orthorhombic PbSnO2 in Pmmn, constrained to the BaSnO2 lattice
functional: rev-vdW-DF2
reflectance R at λ = 589 nm: 18.95 %
real refractive index (589 nm): 2.447
extinction coefficient κ (λ = 589 nm): 0.442
real refractive index (193 nm): 1.767
extinction coefficient κ (λ = 193 nm): 1.589

cubic PbTiSe3 in Pm-3m
functional: TASK
reflectance R at λ = 589 nm: 56.69 %
real refractive index (589 nm): 2.841
extinction coefficient κ (λ = 589 nm): 3.389
real refractive index (193 nm): 0.912
extinction coefficient κ (λ = 193 nm): 1.647